When a Fe monomer on bare InP(110) is calculated with r²SCAN+rVV10 (remark: the adatom is metastable, as it's lower once it enters or rearranges the surface; it lies within the top layers, so is no ordinary adatom; functionals disagree on its spin), the d(ad–P), shortest, most stable site is 2.31 Å, the perpendicular height over the clean surface's highest atom, in the most favorable site is -0.34 Å, the atoms-in-molecules (AIM) charge at the lowest-energy site is 0.55 e and the absolute Hirshfeld spin moment of the adatom at its most stable site is 3.15 μ_B.